Calculated properties

SevenNet-l3i5 (machine-learned potential) predicts that LaPd5 in P6/mmm has an enthalpy of formation of -0.57 eV per atom.

MACE-MPA-0 (machine-learned potential) gives RuNbO4 in I-4m2 an enthalpy of formation of -1.86 eV per atom.

DFT-LDA gives a two-dimensional (2D) nanosheet of ZrMoS4 an enthalpy of formation of -1.13 eV per atom.

SevenNet-0 (machine-learned potential) gives ThSbSe in P4/nmm an enthalpy of formation of -1.28 eV per atom.

DFT (PBEsol) predicts that Ti3MoAl8 in Imm2 has an enthalpy of formation of -0.37 eV per atom.

PBE+U gives Hf9MnO20 in C2/m an enthalpy of formation of -3.76 eV per atom.

DFT (PBE) predicts that TaNb3Co8 in P-4m2 (remark: doubtful: it includes the strain energy of another functional's geometry) has an enthalpy of formation of -0.14 eV per atom.

AM05 gives Mg3Zn4S2Se5 in R3m an enthalpy of formation of -0.87 eV per atom.